Calculated properties

r2SCAN predicts that Rh₅Zn₂GeB₂ (space group P4/mbm, No. 127) has a rigidity modulus of 86.0 GPa, a Young's modulus of 229 GPa, a Poisson coefficient of 0.33, a calculated density of 9.94 g/cm3, a bulk modulus B of 226 GPa and a universal anisotropy index A^U of 0.21.
r2SCAN predicts that Ca5In2Sb (space group I4/mcm) has a density of states at the Fermi level with spin-orbit coupling of 0.71 per eV per atom.